## dangling bond of Si3≡Si• type near the Si(001)/HfO2 interface, 0.6 Å into the Si from interface 1, the upper (001) face of Si against HfO2, total charge -1, reaction: Si-H + H in a bond of the channel → bare Si + H2
HISS results
remark: one path at one site in one model; the products have a lower arrangement; the same calculation in HSE06 missed its lab check
activation energy of the reverse reaction: 0.84 eV
reaction energy: 0.22 eV

## a Ga dangling bond (backed by three N) near the interface of HfO2 on GaN(0001), 0.7 Å into the GaN from interface 1, the Ga face, (0001), of GaN against HfO2, total charge 0, reaction: Ga-H → bare Ga + H on a nearby anion
HSE06 results
remark: one path at one site in one model; the products have a lower arrangement; not checked against measurements
activation energy of the reverse reaction: 0.16 eV
reaction energy: 2.04 eV

## bare In0.5Ga0.5As(110), etch step *GaBr2 + Br2(g) → *GaBr2-Br + Br (on 1 As), where Br is shared with In (Br2 splitting its Br-Br bond; once the site has reacted with 2 Br2), 1.46 nm² cell
ωB97M-V//r2SCAN+rVV10 results
remark: not checked against measurements; a barrierless path may exist; a higher saddle may lie on the way; a lower path may exist; the alloy is an ordered stand-in; the reference surface relaxed to a lower form; the saddle covers only a later part of the step; the saddle covers only part of the step
Ea,rev: 0.24 eV

## α-cristobalite SiO2(101) surface with a single-silanol density of 4.9 nm⁻², reaction O-Sb(NMe2)2* + H2O → O-Sb(NMe2)(OH)* + HNMe2 (co-reactant's ligand exchange; following O-H* + Sb(NMe2)3 → O-Sb(NMe2)2* + HNMe2; the grafted Sb is bonded to one O of the surface), 1.63 nm² supercell
HSE06-D3(BJ)//r2SCAN+rVV10 results
remark: r2SCAN+rVV10 missed its lab check on barriers; a higher saddle may lie on the way; other bonds change too; the saddle covers only a later part of the step; the saddle covers only part of the step
activation energy of the reverse reaction starting from the adsorbed products: 0.37 eV